Computed values

Formula; Space group; Method; Result
La₄RhGe; No. 11; DFT-r2SCAN; "Ge 4s orbital occupancy per atom 1.4; centroid of the occupied Ge 4s PDOS (E_F = 0) -7.92 eV; Ge 4p orbital occupancy per atom 3.0; centroid of the occupied Ge 4p PDOS (E_F = 0) -1.75 eV"
MgAg₂Ga; No. 225; DFT-r2SCAN; "Ag 4d orbital occupancy per atom 9.8; centroid of the occupied Ag 4d PDOS (E_F = 0) -5.66 eV; Ga 4s orbital occupancy per atom 1.5; centroid of the occupied Ga 4s PDOS (E_F = 0) -6.73 eV; Ga 4p orbital occupancy per atom 3.2; centroid of the occupied Ga 4p PDOS (E_F = 0) -3.20 eV"
LaErS₃; No. 62; DFT-r2SCAN; "La 5d orbital occupancy per atom 1.7; La 4f orbital occupancy per atom 0.2; occupied La 4f band center relative to the valence band maximum -1.61 eV; Er 5d orbital occupancy per atom 1.8; S 3p orbital occupancy per atom 4.7; occupied S 3p band center relative to the valence band maximum -2.06 eV"
Ba₂Au₅Zn₅; No. 47; DFT-r2SCAN; "Ba 5p orbital occupancy per atom 6.0; centroid of the occupied Ba 5p PDOS (E_F = 0) -13.73 eV; Au 5d orbital occupancy per atom 9.8; centroid of the occupied Au 5d PDOS (E_F = 0) -4.78 eV; Zn 3d orbital occupancy per atom 10; centroid of the occupied Zn 3d PDOS (E_F = 0) -7.59 eV"
O3-type NaCrS₂; No. 166; DFT-r2SCAN; "Cr 3d orbital occupancy per atom 4.7; occupied Cr 3d band center relative to the valence band maximum -1.89 eV; S 3p orbital occupancy per atom 4.9; occupied S 3p band center relative to the valence band maximum -2.55 eV"
ScZr2TaC4; P2/m; DFT-r2SCAN; "Sc 3d orbital occupancy per atom 1.8; Zr 4d orbital occupancy per atom 2.8; Ta 5d orbital occupancy per atom 3.5; C 2p orbital occupancy per atom 3.3; centroid of the occupied C 2p PDOS (E_F = 0) -2.72 eV"
Mn₂Fe₃Cr(PO₄)₆; No. 1; r2SCAN+U; "P 3p orbital occupancy per atom 1.0; occupied P 3p band center relative to the valence band maximum -5.75 eV; O 2p orbital occupancy per atom 5.1; occupied O 2p band center relative to the valence band maximum -3.57 eV"
La₂SnSe; No. 141; r2SCAN+rVV10; "Sn 5p orbital occupancy per atom 2.9; centroid of the occupied Sn 5p PDOS (E_F = 0) -1.08 eV; Se 4p orbital occupancy per atom 4.6; centroid of the occupied Se 4p PDOS (E_F = 0) -3.59 eV"
Rb₃PbF₇; No. 8; DFT-r2SCAN; "Rb 4p orbital occupancy per atom 6.0; occupied Rb 4p band center relative to the valence band maximum -7.30 eV; Pb 6s orbital occupancy per atom 0.8; occupied Pb 6s band center relative to the valence band maximum -6.02 eV; Pb 6p orbital occupancy per atom 0.7; occupied Pb 6p band center relative to the valence band maximum -2.94 eV"
Sr₂AuGa₄Al₃; No. 115; DFT-r2SCAN; "Al 3p orbital occupancy per atom 2.3; centroid of the occupied Al 3p PDOS (E_F = 0) -3.33 eV"
Au; No. 225; DFT-r2SCAN; "Au 5d orbital occupancy per atom 9.8; centroid of the occupied Au 5d PDOS (E_F = 0) -4.28 eV"
C18H11F; P21; r2SCAN+rVV10; "C 2p orbital occupancy per atom 2.8; occupied C 2p band center relative to the valence band maximum -5.20 eV; H 1s orbital occupancy per atom 0.7; occupied H 1s band center relative to the valence band maximum -6.33 eV; F 2p orbital occupancy per atom 5.2; occupied F 2p band center relative to the valence band maximum -6.81 eV"